First-principles data

At the r2SCAN level, the scandium iridium silicide Sc3Ir6Si5 [Pmmn] shows an electrons per atom (filled shells, Sc 3d) of 1.9, a band centre from the Fermi level (filled shells, Sc 3d) of -2.74 eV, an electrons per atom (filled shells, Ir 5d) of 8.1, a band centre from the Fermi level (filled shells, Ir 5d) of -3.68 eV, an electrons per atom (filled shells, Si 3p) of 2.9 and a band centre from the Fermi level (filled shells, Si 3p) of -4.73 eV.
According to r²SCAN+rVV10, C22H18Br4O4 [C2/m] has an electrons per atom (filled shells, Br 4p) of 4.9 and a band centre from the valence band top (filled shells, Br 4p) of -3.33 eV.